First-principles data

* hydroxylated hexagonal La2O3(0001) (10.0 OH/nm²), S atom (in SH; bonded to H, and to La of the surface; accepting 5 H bonds from O) of reacted H2S (split into SH (on La) and H (on O)), areal coverage of 0.83 per square nanometer: PBEsol ΔSCF on r2SCAN+rVV10 geometries (remark: not checked against measurements; one of several forms of this termination; the surface is metastable, as it has a lower form; other products may be lower; a little less sure, as it converged slowly) ΔEB(S 2p3/2) relative to S bound to 2 H in H2S(g) -5.23 eV